crystal & symmetry & system & functional & remark & result \\
\hline
RuAl (ruthenium aluminide) & - & (110) surface slab, ca. 8 Å thick & r2SCAN & - & work function Φ 4.73 eV \\
trigonal ordered Al$_{0.75}$Ga$_{0.25}$As$_{0.5}$Sb$_{0.5}$ & P3m1, #156 & - & LDA & - & formation energy per atom -0.27 eV/atom \\
hcp lutetium (0001) surface & - & 8.0 Å slab & PBEsol & - & density of states N(E) averaged over approximately E$_F$ ± 0.2 eV 2.132 states/eV per atom \\
ReMoS2Se2 & C2/m & - & PBE+D3(BJ) & - & density of states N(E) averaged over approximately E$_F$ ± 0.4 eV 0.406 states/eV per atom \\
orthorhombic tungsten semicarbide & - & Cl-for-C substitution (Cl$_{\mathrm{C}}$), 1 in every 8 substituted & PBEsol & - & lattice parameter a 4.693 angstrom; unit-cell parameter b 6.165 angstrom; lattice parameter c 5.287 angstrom; ⟨d$_{NN}$⟩ (dopant site, 6-fold coordination) 2.347 angstrom; change in average atomic volume 3.662 % \\
ordered Ta$_{0.8}$Nb$_{0.2}$C & - & (100) surface slab, t$_{film}$ ≈ 9 Å, surface ∥ parent {211}_cubic, outermost Ta → W & PBEsol & - & computed band gap 0.00 eV \\
Ni3Fe & I4/mmm & (100) surface, 5.3 Å film & PBE & - & average nearest-neighbor distance 2.463 angstrom; slab thickness between the outermost nuclei 3.519 angstrom; shortest interatomic distance d$_{min}$ 2.457 angstrom \\
trigonal Ga$_3$Li$_2$NaS$_3$Se$_3$ & P31m, #157 & - & r²SCAN+D4 & doubtful & directional harmonic mean hole mass ⟨1/m$_h$*⟩⁻¹ 0.539 m_e \\
trigonal HgSeTe$_2$Zn$_2$ & P3m1, #156 & neutral Te on the Hg site (Te$_{\mathrm{Hg}}$), cell size N$_{atoms}$ = 24 & PBE & - & total magnetization of the cell 1.972 μB; largest on-site spin moment 0.451 μB \\
Ba5SrO6 & C2/m & neutral O vacancy (next to 4 Ba and 2 Sr), 24-atom cell, from the pure elements & PBE & doubtful: it includes the strain energy of another functional's geometry & ΔE$_f$ 6.12 eV \\
Sr2Co2O5 & P4/mmm & neutral Sr vacancy, 36-atom cell & PBE & doubtful & density of states N(E) averaged over approximately E$_F$ ± 0.4 eV 0.471 states/eV per atom; spin polarisation in the vicinity of the Fermi level -77.47 % \\
monoclinic ordered Na$_{0.75}$Li$_{0.25}$NbO$_3$ & C2, #5 & - & r2SCAN & - & computed band gap 4.19 eV \\
6R-PbI2 & R-3m & sheet, 3 layers & LDA & - & electron band mass 0.24 m_e \\
orthorhombic ordered Si$_{0.5}$Ge$_{0.5}$O$_2$ & Cmmm, #65 & Sb-for-Ge substitution (Sb$_{\mathrm{Ge}}$), 1 in every 4 substituted & PBEsol+D3 & doubtful: it includes the strain energy of another functional's geometry & ΔE$_{sub}$ 3.61 eV \\
monoclinic ordered In$_{0.5}$Al$_{0.25}$Ga$_{0.25}$Sb & Pm, #6 & - & PBEsol & - & frequency of the highest optical mode at Γ in the computed cell 301.7 cm^-1; enthalpy of mixing ΔH$_{mix}$ from the Pmn21 end members InGaSb$_2$ and InAlSb$_2$ 1.079 meV/atom \\
PbSiS3 & R3c & - & PBE & doubtful: it includes the strain energy of another functional's geometry & formation energy per atom -0.45 eV/atom \\